Computed values

Calculations on ZrNiAl3 in Pnma with r2SCAN yield a nearest neighbours (Ni–Al) of 2.31 Å and a nearest neighbours (Zr–Al) of 2.88 Å.

Calculations on KTlIn2I4 in P2/m with r²SCAN+rVV10 yield a nearest neighbours (In–I) of 3.46 Å, a nearest neighbours (K–I) of 3.47 Å and a nearest neighbours (Tl–I) of 3.49 Å.